Crystal, Case, Functional, Remark, log10 of the uptake selectivity for W(110) over Si3N4 (ratio of rates) at 150 °C, log10 of the uptake selectivity for W(110) over Si3N4 (ratio of rates) at 250 °C, log10 of the uptake selectivity for W(110) over Si3N4 (ratio of rates) at 350 °C
clean W(110) vs. a-Si3N4 bearing 4.3 NH2/nm² and 4.3 NH/nm², "initial uptake of tetrakis(dimethylamido)hafnium after the inhibitor trimethylamine (100 Pa; a layer with a one-molecule gap in each cell wherever it stays), precursor supplied at 10 Pa", transition-state theory on r²SCAN+rVV10 (no better than guessing on published processes), "this method missed its lab check on sticking probabilities; first steps on ideal surfaces, not a film's selectivity; one patch of a glass that a learned potential made; the slab has a lower form; this approach missed its lab check on selectivity", -8.2, -7.0, -6.0